formula	space group	system	method	remark	result
Ge-I	-	substitutional sulfur impurity, charge +1, 1 unpaired electron, no free-carrier scattering, 1e20 defects/cm³	r²SCAN + T-matrix and Boltzmann transport	this method missed its lab check on dopants that give free carriers; leaves out scattering by the defect's spin or reorientation; sensitive to a small gap between the defect's levels	mean inverse phonon lifetime at 0.5 THz from the defect mass difference alone 0.0033 ns⁻¹; mean inverse phonon lifetime at 1 THz from the defect mass difference alone 0.056 ns⁻¹; mean inverse phonon lifetime at 1.5 THz from the defect mass difference alone 0.34 ns⁻¹; mean inverse phonon lifetime at 2 THz from the defect mass difference alone 2.2 ns⁻¹; mean inverse phonon lifetime at 3 THz from the defect mass difference alone 13 ns⁻¹; mean inverse phonon lifetime at 4 THz from the defect mass difference alone 13 ns⁻¹
non-crystalline In–Ga–Zn oxide with [In]:[Ga]:[Zn] = 2:1:3	-	O atom (bonded to 2 In and 2 Zn; 3.22 Å from the defect) at an O vacancy (charge 0; the missing O was bonded to 2 In and 1 Zn; nearest metals Zn at 1.7 Å, In at 1.9 Å, In at 2.1 Å, In at 3.3 Å and Zn at 3.5 Å)	LAK on r²SCAN geometries	such values missed their lab check; a learned potential made the glass; it may ionize in a larger cell	¹⁷O NMR quadrupolar coupling parameter C_Q -1.74 MHz
gas-phase reaction Ir(acac)(CO)2 → Ir(CO)2 + acac	-	acac: acetylacetonato	a collision-limit estimate on ωB97M-V//PBE0-D3(BJ)	not checked against measurements; spin-orbit coupling is treated only roughly	upper limit of log10 k∞ (k∞ in s⁻¹) at 200 °C -25.5; upper limit of log10 k∞ (k∞ in s⁻¹) at 300 °C -17.4; upper limit of log10 k∞ (k∞ in s⁻¹) at 400 °C -11.8
amorphous In-Zn mixed oxide with a molar In-to-Zn ratio of 1:5	-	In atom (neighbours O at 2.11, 2.17, 2.23 and 2.30 Å; H at 1.74 Å; nearest metal Zn at 3.05 Å; 1.74 Å from the defect) at an O vacancy holding two H (charge 0; as two H on metals; the missing O was bonded to 3 In; nearest metals In at 2.0 Å, In at 2.3 Å, In at 2.8 Å, Zn at 3.5 Å and Zn at 3.6 Å)	HSE06 ΔSCF on r²SCAN geometries	not checked against measurements; a learned potential made the glass	In 3d XPS binding energy shift vs. the mean over In atoms in the defect-free film 0.17 eV
decomposition of surface-bound SiH4 to surface-bound SiH3 and H on Mo(110) with 6.2 coadsorbed Br atoms per nm²	-	1.12 nm² cell	optB88-vdW//rev-vdW-DF2	the same calculation in rev-vdW-DF2 missed its lab check on clean surfaces' barriers; an adsorbed state may be short-lived; it may split as it lands	E_a from the adsorbed reactant 0.08 eV
a-SiO2 with OH coverage of 4.1 nm⁻²	-	C atom (in a molecule with no bond to the surface; bonded to 3 H and O; one of 3 alike) of intact adsorbed SiPh(OMe)3, coverage 0.69 per nm²	r²SCAN+rVV10	one small patch, and a learned potential made the glass; the surface is metastable, as it has a lower form	d_C-H 1.09 Å; d_C-O 1.44 Å; vertical offset Δz from the highest non-H atom of the pre-adsorption surface 2.1 Å
amorphous In-Zn oxide (In:Zn = 1:1)	-	O atom (bonded to 3 In and 1 Zn at 1.97 to 2.30 Å), defect-free, quenched sample 4	LAK on r²SCAN geometries	such values missed their lab check; a learned potential made the glass; the sign means little, as η is near 1	¹⁷O NMR quadrupolar coupling parameter C_Q -1.72 MHz
initially clean amorphous InGaZnO4 with 0.9 O atoms per nm² each replaced by 2 F	-	reaction O(surface) + 2 HF(g) → 2 F(surface) + H2O(g), 1.16 nm² cell	rev-vdW-DF2//r²SCAN+rVV10	not checked against measurements; one patch of a glass that a learned potential made	mean energy change of the reaction on going from zero to this coverage -1.75 eV
aqueous cleavage of the Si-O bond of Si(OH)3-OSi(OH)3 (a cluster model of SiO2) by water (helped by acetic acid)	-	3 further explicit waters, etchant at 1 mol/L, associative path	ωB97M-V/SMD//B3LYP-D4	this method missed its lab check	relative Gibbs energy of the pre-reactive complex (25 °C, separated reactants as zero) 1.7 kJ/mol; relative Gibbs free energy of TS1 (Si-O bond forming and 2 H transfers, 25 °C, separated reactants set to zero) 75.3 kJ/mol; Gibbs free energy of the first intermediate (adduct) relative to the separated reactants at 25 °C 67.3 kJ/mol; Gibbs free energy of TS2 (2 H transfers) relative to the separated reactants at 25 °C 84.5 kJ/mol; ΔG(separated reactants → adduct Int2) at 25 °C 68.0 kJ/mol; Gibbs free energy change from the separated reactants to the product complex at 25 °C 22.9 kJ/mol
gas-phase dissociative ionization e⁻ + HfCp(OMe)3 → HfCp(OMe)2 + OCH3⁺ (rearranged) + 2 e⁻	-	-	r²SCAN-D4//ωB97X-D3(BJ)	not checked against measurements	thermochemical threshold at 0 K 12.09 eV
Si-rich hydrogenated amorphous silicon nitride (a-SiN:H, 13 at.% H, Si52N56H16 supercell)	-	reaction Si-N + H2O → Si-OH + H-N of one molecule with one Si-N bond, at one 1.81 Å bond picked for a low product, with the attacked Si bonded to 1 H, 2 N and 1 Si, and the leaving N to 3 Si at angles of 107° and 133° to the bond	rev-vdW-DF2 on r²SCAN+rVV10 geometries	barely checked against measurements; the glass is a bond-switching model; probably about 0.2 eV too low, to judge by coupled cluster on molecules	E_act with respect to the molecule's most favorable state next to the bond 1.06 eV
gas-phase reaction Zr(NEtMe)4 + H2S → Zr(NEtMe)3(SH) + HNEtMe	-	-	ωB97M(2)//PBE0-D3(BJ)	not checked against measurements; the barrier from the reactants' complex may be much higher	apparent enthalpy barrier of the single step at 298 K, relative to infinitely separated reactants 4.0 kJ/mol
amorphous In-Ga-Zn oxide (In:Ga:Zn = 1:3:2)	-	O atom (bonded to 1 In, 1 Ga and 2 Zn at 1.82 to 2.17 Å), defect-free, quenched sample 2	r2SCAN	such values missed their lab check; a learned potential made the glass	¹⁷O NMR quadrupolar coupling parameter C_Q -3.15 MHz; EFG asymmetry parameter η 0.35
bare Pt(111) surface	-	reaction Ru(tmm)(CO)3 → C7H5O3Ru* + H* (by C-H scission; Ru(tmm)(CO)3 = tricarbonyl(trimethylenemethane)ruthenium) at a full inhibitor layer of ethanol (bound by EtOH → C2H5O* + ½ H2; 4.2 per nm²), less one molecule per cell,, 1.67 nm² cell, gas at 10 Pa	transition-state theory on rev-vdW-DF2//r²SCAN+rVV10	not checked against measurements; with estimated vibrations	activation energy for reaction out of the adsorbed state from the Arrhenius equation at 250 °C 1.17 eV; log10 of the first-order rate constant for reaction of the adsorbed species, in s⁻¹, at 250 °C 0.5; log10 of the back-reaction rate constant in s⁻¹ at 250 °C 7.7; log10 of the reaction probability at 250 °C -12.7
gaseous AlH(NCO)	-	name: hydrido(isocyanato)aluminium	binary-encounter-Bethe (BEB) theory on Hartree-Fock orbitals with an ωB97M-V threshold	not checked against measurements	total electron-impact ionization cross section at 10 eV 0.341 Å²; total electron-impact ionization cross section at 12 eV 0.656 Å²; total electron-impact ionization cross section at 15 eV 1.51 Å²; total electron-impact ionization cross section at 20 eV 3.03 Å²; total electron-impact ionization cross section at 30 eV 5.33 Å²; total electron-impact ionization cross section at 50 eV 7.12 Å²
amorphous In-Ga-Zn oxide (In:Ga:Zn = 2:1:2)	-	Zn atom (neighbours O at 1.83, 1.85 and 1.97 Å; nearest metal Zn at 2.66 Å; 2.31 Å from the defect) at an O vacancy (charge +1; the missing O was bonded to 1 In and 3 Zn; nearest metals In at 2.2 Å, Zn at 2.2 Å, Zn at 2.3 Å, Zn at 2.5 Å and Zn at 3.7 Å)	LAK on r²SCAN geometries	not checked against measurements; a learned potential made the glass; it may ionize in a larger cell; the isotropic part lacks core polarization; this form is never the stable one in HSE06	isotropic ⁶⁷Zn hyperfine coupling constant -0.1 MHz; ⁶⁷Zn HFC tensor principal value of least magnitude -0.2 MHz; intermediate-magnitude principal component of the zinc-67 hyperfine interaction -2.1 MHz; largest-magnitude principal component of the zinc-67 hyperfine interaction 2.1 MHz
surface reaction CH2CHCO(ads) + O(ads) → CHCHCO(ads) + OH(ads) on Co(0001)	-	-	r²SCAN+rVV10//rev-vdW-DF2	the same calculation in rev-vdW-DF2 missed its lab check	activation energy E_a (reference: reactants adsorbed separately) 1.02 eV
amorphous Si3N4 with 4.3 NH2 and 4.3 NH per nm²	-	bis(ethylcyclopentadienyl)ruthenium adsorbed on a full inhibitor layer of butanoic acid (bound by nPrCOOH + NH2* → C4H7O2* + NH3; 4.3 per nm²), 1.16 nm² cell	optB88-vdW//r²SCAN+rVV10	not checked against measurements; one patch of a glass that a learned potential made; the slab has a lower form	molecular ΔE_ads (negative for binding) -1.07 eV
bare Cu(111) surface	-	reaction SiH4 → SiH3* + H* (dissociative adsorption), 0.88 nm² cell	transition-state theory on rev-vdW-DF2//r²SCAN+rVV10	r2SCAN+rVV10 missed its lab check on barriers	log10 of the number of barrier crossings per second per free site from the gas at 1 Torr, 300 °C 4.9; log10 of the number of barrier crossings per second per free site from the gas at 1 Torr, 400 °C 4.6
GeCl4-adsorbed hydroxylated anatase TiO2 (001) surface, 4.7 terminal OH groups/nm²	-	coverage 0.78 per nm², intact	RPBE-D3//r²SCAN+rVV10	not checked against measurements; the real surface's reconstruction is left out	E_ad (negative values indicate attraction to the surface) -0.51 eV
SiHN(C(CH3)(NCH3))(CH3) on Ni/Si-terminated NiSi(111)	-	-	RPBE//rev-vdW-DF2	the same calculation in rev-vdW-DF2 missed its lab check; the surface itself rearranges	formation energy referenced to gas-phase CH4, NH3, SiH4 and H2 4.74 eV
gaseous Hf(mmp)2(OtBu)2	-	from the crystal with space group P212121, 4 formula units per primitive cell, an ordered model of a disordered crystal	rev-vdW-DF2	-	electric dipole moment 2.36 D; mean Hf–O bond distance 2.116 Å
H2O adsorbed on W(110), with half a layer of O in threefold hollows (2×1)	-	coverage 0.88 per nm², intact	rev-vdW-DF2	not checked against measurements	E_ad (negative values indicate attraction to the surface) -0.63 eV
copper diffusion along the Σ5 (210)[001] symmetric tilt grain boundary in fcc aluminum	-	-	PBEsol	the same calculation in r2SCAN missed its lab check	E_a along [001], with any defect formation energy included 0.77 eV; E_a along [1-20], with any defect formation energy included 1.06 eV; activation energy in the easiest direction minus the bulk value -0.57 eV; activation enthalpy of s·δ·D_gb relative to volume diffusion, lowest-energy direction -1.18 eV
gas-phase reaction BH2(iBu) → BH3 + Me2C=CH2	-	-	transition-state theory on ωB97M(2)//ωB97M-V	not checked against measurements; the saddle lies below the separated products	log10(k∞/s⁻¹) at 200 °C 3.7; log10(k∞/s⁻¹) at 300 °C 6.0; log10(k∞/s⁻¹) at 400 °C 7.1
HfZrO4	P21	interstitial P, an ordered alloy	HSE06	-	P–O nearest-neighbour bond length for charge +5 1.68 Å; P–O nearest-neighbour bond length for charge +3 1.57 Å; P–O nearest-neighbour bond length for charge +1 1.65 Å; P–O nearest-neighbour bond length for charge -1 1.69 Å
Ir(111) with 1.0 Br per nm² on its terrace	-	etch step *Ir + *Br → IrBr(g) (the Ir is an adatom, and takes Br from the terrace), 1.02 nm² cell	transition-state theory on rev-vdW-DF2//r²SCAN+rVV10	not checked against measurements; its electronic state is in doubt; the products lie above the transition state	base-10 logarithm of the rate constant over the barrier, in s⁻¹, at 25 °C 10.9; base-10 logarithm of the rate constant over the barrier, in s⁻¹, at 250 °C 11.6; base-10 logarithm of the rate constant over the barrier, in s⁻¹, at 600 °C 12.0
proton dissociation step [V(OH)(H2O)5]^2+ <=> [V(OH)2(H2O)4]^+ + H^+ in water	-	-	r²SCAN-D4/SMD//B3LYP-D4 with no outer waters and a literature proton hydration energy	the same calculation in ωB97M-V/SMD missed its lab check; the method's mean absolute error on like measurements is 4.0 log units	−log K_a at 25 °C 0.5
gas-phase reaction CoCp(CO)(PF3) → CoCp(CO) + PF3	-	-	a collision-limit estimate on ωB97M-V//PBE0-D3(BJ)	not checked against measurements; unsure, as CCSD(T) disagrees	upper limit of log10 k∞ (k∞ in s⁻¹) at 200 °C 7.6; upper limit of log10 k∞ (k∞ in s⁻¹) at 300 °C 9.7; upper limit of log10 k∞ (k∞ in s⁻¹) at 400 °C 11.2
pristine Ru(0001)	-	surface Ru atom (bonded to H and 9 Ru; level with the adsorbate-free surface's top heavy atom; one of 4 alike) beside reacted SiH2I2 (split into Si (on Ru), 2 × H (on Ru) and 2 × I (on Ru)), coverage 0.99 per nm²	RPBE ΔSCF on r²SCAN+rVV10 geometries	its lab check passed, but had no case like this; other products may be lower	binding energy of the Ru 3d5/2 photoemission line (zero at the Fermi level, calibrated using one measured line) 279.67 eV; XPS chemical shift of Ru 3d5/2 from the substrate component -0.32 eV
diamond cubic Si	Fd-3m	aluminum-vacancy complex, charge -2, spin 1/2, about C2h symmetry	r²SCAN on HSE06 geometries	-	net unpaired spin on all aluminum atoms combined 0.01 electrons; net unpaired spin on all silicon atoms combined 0.99 electrons
non-crystalline In–Ga–Zn oxide with [In]:[Ga]:[Zn] = 1:1:2	-	O atom (bonded to 2 In and 2 Zn; 3.03 Å from the defect) at an O vacancy (charge +2; the missing O was bonded to 1 In, 1 Ga and 2 Zn; nearest metals Zn at 1.8 Å, In at 2.3 Å, Zn at 2.5 Å, Zn at 3.0 Å and Ga at 3.1 Å)	r2SCAN	such values missed their lab check; a learned potential made the glass; includes a lasting rearrangement of the glass; the sign means little, as η is near 1	¹⁷O NMR quadrupolar coupling parameter C_Q 2.55 MHz; EFG asymmetry parameter η 0.98